Q: What does RPBE give for diffusion of the pair of substitutional Mn and a vacancy on Al sites along the Σ5 (210)[001] symmetric tilt grain boundary in L12 Al3Sc (remark: not checked against measurements)?
A: The point-defect segregation energy from bulk Al3Sc (negative if exothermic) is -1.39 eV.